{"compound": "orthorhombic Al2Pd8Mg", "space_group": "Immm", "method": "r²SCAN", "elastic constant (C44) [GPa]": 53.7, "elastic constant (C55) [GPa]": 68.3, "elastic constant (C66) [GPa]": 58.3}
{"compound": "LaPdGaN", "space_group": "P4/nmm", "method": "r²SCAN", "shear modulus [GPa]": 50.9, "Young's modulus [GPa]": 134, "Poisson ratio": 0.32, "density [g/cm³]": 7.77, "hydrostatic bulk modulus [GPa]": 121, "universal anisotropy index": 0.69}